DFT results

compound	symmetry	functional	largest atom-resolved magnetic moment [μB]	volume magnetization μ_0M [T]	FM stabilisation energy against the most favourable competing order [meV per magnetic atom]
Mn₃SiO₈	P2/m, no. 10	r2SCAN+U	2.52	0.00	-23